{"compound": "amorphous InGaZnO4", "system": "O atom (bonded to 2 Ga and 1 Zn; 3.11 Å from the defect) at an O vacancy (charge +2; the missing O was bonded to 1 In, 1 Ga and 1 Zn; nearest metals Zn at 2.0 Å, Ga at 2.3 Å, In at 2.5 Å, Ga at 3.1 Å and Ga at 3.3 Å)", "method": "HSE06 on r2SCAN geometries", "remark": "such values missed their lab check; a learned potential made the glass", "¹⁷O NMR quadrupolar coupling parameter C_Q [MHz]": 5.95}